First-principles data

1. F6MoNa2 (No. 162), neutral Na interstitial (Na_i), periodic cell with 27 atoms: r2SCAN total spin moment per cell 7 μ_B, maximum local spin moment 1.490 μ_B
2. MgNi2 (Fd-3m), Co substituting for Ni, 1 in 16: HSE06 (remark: doubtful) total spin moment per cell 9.903 μ_B
3. cubic perovskite KO3Ta, Mo substituting for Ta (MoTa), substituted fraction x = 1/8: r2SCAN+D3(BJ) (remark: doubtful) total spin moment per cell 0.333 μ_B, maximum local spin moment 0.188 μ_B
4. AgGaO4Pt (No. 74), Cd substituting for Ag (CdAg), substituted fraction x = 1/4: r2SCAN total spin moment per cell 0.958 μ_B, maximum local spin moment 0.204 μ_B
5. AlB4N5 (No. 82), Pb substituting for Al (PbAl), substituted fraction x = 1/4: mBJ total spin moment per cell 1 μ_B, maximum local spin moment 0.180 μ_B
6. AgC4N3 (Ima2), Ge substituting for N (site 1 of 2), 1 in 12: LDA (remark: doubtful) total spin moment per cell 0.338 μ_B, maximum local spin moment 0.056 μ_B
7. CoMg (No. 227), Mn substituting for Co (MnCo) (site 1 of 2), substituted fraction x = 1/12: LDA (remark: doubtful) total spin moment per cell 1.564 μ_B
8. Cd3Mg2Se2Te3 (No. 44), neutral Cd monovacancy (VCd) (site 1 of 3), periodic cell with 30 atoms: AM05 (remark: doubtful: the moment doesn't fit the electron count, so bands are partly filled on this k-mesh) total spin moment per cell 0.630 μ_B, maximum local spin moment 0.158 μ_B
9. MgTl2MnF6 (Fm-3m), S substituting for F, 1 in 18: r2SCAN+rVV10 (remark: doubtful: the moment doesn't fit the electron count, so bands are partly filled on this k-mesh) total spin moment per cell 15 μ_B, maximum local spin moment 4.417 μ_B
10. HfS3 (No. 11), Rh substituting for Hf (RhHf), substituted fraction x = 1/8: TASK total spin moment per cell 1.003 μ_B, maximum local spin moment 0.177 μ_B
11. MgPbSSe (No. 187), Sb substituting for S (SbS) (next to 6 Mg), substituted fraction x = 1/8: r2SCAN+rVV10 (remark: doubtful: the moment doesn't fit the electron count, so bands are partly filled on this k-mesh) total spin moment per cell 0.889 μ_B, maximum local spin moment 0.316 μ_B
12. 4H-CSi, Cd substituting for Si (CdSi) (site 2 of 2), substituted fraction x = 1/16: r2SCAN (remark: doubtful: the moment doesn't fit the electron count, so bands are partly filled on this k-mesh) total spin moment per cell 0.625 μ_B, maximum local spin moment 0.089 μ_B